DFT results

Hg3Zn2SeTe4 [Imm2], (010) surface, 6.6 Å film by PBEsol => electron affinity χ 4.07 eV